According to DD-PBE0 on HSE06 geometries, B on Ga's site next to Mn on Ga's site in wurtzite GaN (P63mc) (charge +1, spin 3/2, about C1 symmetry, nucleus: Mn with 4 N at 1.87 to 1.94 Å, part of the defect and with the most spin) (remark: transition-metal guests' couplings missed their lab check; the orbital term is left out, and may be large) has a ⁵⁵Mn Fermi contact parameter of -83.5 MHz and an A_aniso(⁵⁵Mn) (A∥ = A_iso + 2A_aniso) of -23.8 MHz.